## CsKCaBr4 [I4mm]
r2SCAN+rVV10 results
atomic volume: 38.5 A^3/atom